Computed values

Ag₄Pb (C2/m, no. 12) by MS-PBEl (remark: doubtful: the cells may differ in a second way, such as a distortion that only some of them made, so their differences needn't come from the stated change) → density of states within about 0.2 eV of the Fermi level 0.245 states/eV per atom
IrNiPt₂Si₄ (Pm, no. 6) by r²SCAN → density of states within about 0.2 eV of the Fermi level 0.232 states/eV per atom